Computed values

When Na₂MgPO₄F (Pbcn) is calculated with HSE06, the calculated energy gap is 6.78 eV. We ran HSE06 on DyTbK₂S₄ (P2/m) (remark: 4f levels left out) and found that its calculated energy gap is 3.20 eV. We ran HSE06 on Sn₃NiF₉ (Cc) and found that its calculated energy gap is 1.49 eV. We ran HSE06 on InGa3Sn3 (R-3) and found that its calculated energy gap is 0.00 eV. We ran GW (G0W0@r2SCAN) on Zn₂CdSe₃ (Cc) and found that its calculated energy gap is 2.30 eV. We ran HSE06 on AgHfSi2O7 (C2) and found that its calculated energy gap is 2.10 eV. When CrBi₂Tl₃S₆ (C2/m) is calculated with HSE06, the calculated energy gap is 1.27 eV. When C₄H₄N₂OS (P2₁/c) is calculated with r2SCAN+rVV10, the calculated energy gap is 2.55 eV. We ran HSE06 on SrBa₈B₆N₁₂ (Pm3̄m) and found that its calculated energy gap is 3.21 eV. We ran HSE06 on CeRuAsH (P4/nmm) and found that its calculated energy gap is 0.00 eV. We ran HSE06 on AmLi₂SiO₄ (I4̄2m) and found that its calculated energy gap is 2.14 eV. When USrTl₂F₈ (Pmmm) is calculated with r2SCAN+U, the calculated energy gap is 1.97 eV. We ran HSE06 on BiTm₂Rb₃S₆ (C2/m) (remark: 4f levels left out) and found that its calculated energy gap is 3.55 eV. When BaLa3Ti4O12 (P1) is calculated with HSE06, the calculated energy gap is 1.41 eV. When C6H38B2MgN18 (R-3) is calculated with HSE06, the calculated energy gap is 6.31 eV. We ran HSE06 on Ta₂NpN₄ (Cmcm) and found that its calculated energy gap is 0.00 eV. We ran HSE06 on Nb₃Rb₂Cl₉ (C2/m) and found that its calculated energy gap is 1.54 eV. We ran HSE06 on cesium metatitanate (Cmcm) and found that its calculated energy gap is 5.11 eV. We ran HSE06 on CAS2 (P1̄) and found that its calculated energy gap is 6.64 eV. We ran HSE06 on ThMn₂Na₃Se₆ (C2/m) and found that its calculated energy gap is 0.00 eV. When VTa₂F₁₂ (P1̄) is calculated with HSE06, the calculated energy gap is 3.05 eV. When BrF₄·2HF (Pc) is calculated with HSE06, the calculated energy gap is 2.55 eV. We ran HSE06 on NiLiN (Pmc2₁) and found that its calculated energy gap is 2.20 eV. When C₁₃H₁₂N₂O (P1̄) is calculated with HSE06, the calculated energy gap is 4.17 eV.